Simulation summary

| Compound | Space group | Case | Functional | Result |
|---|---|---|---|---|
| CdSi(As1−xPx)2 (x = 0.893) | I-42d | disordered solid solution | r2SCAN | average nearest-neighbor distance d(Cd–As) 2.63 Å; average nearest-neighbor distance d(Cd–P) 2.57 Å; average nearest-neighbor distance d(Si–As) 2.34 Å; average nearest-neighbor distance d(Si–P) 2.26 Å |
| BN1−xPx (x = 0.077) | F-43m | disordered solid solution | r2SCAN | average nearest-neighbor distance d(B–N) 1.58 Å; average nearest-neighbor distance d(B–P) 1.80 Å |
| InxMo1−xN (x = 0.938) | P63mc | disordered solid solution | r2SCAN | average nearest-neighbor distance d(In–N) 2.17 Å; average nearest-neighbor distance d(Mo–N) 2.01 Å |
| AlN1−xAsx (x = 0.067) | P63mc | disordered solid solution | r2SCAN | average nearest-neighbor distance d(Al–N) 1.91 Å; average nearest-neighbor distance d(Al–As) 2.27 Å |
| Gd2Si0.375Ge0.625O5 | P21/c | disordered solid solution | r2SCAN | average nearest-neighbor distance d(Si–O) 1.64 Å; average nearest-neighbor distance d(Ge–O) 1.75 Å |
| CuAl0.75In0.25Se2 | I-42d | random alloy | r2SCAN | average nearest-neighbor distance d(Al–Se) 2.41 Å; average nearest-neighbor distance d(In–Se) 2.59 Å |
| InxGa1−xN (x = 0.117) | P63mc | disordered solid solution | r2SCAN | average nearest-neighbor distance d(In–N) 2.12 Å; average nearest-neighbor distance d(Ga–N) 1.95 Å |
| VxTi1−xN (x = 0.75) | Fm-3m | disordered solid solution | r2SCAN | average nearest-neighbor distance d(V–N) 2.09 Å; average nearest-neighbor distance d(Ti–N) 2.08 Å |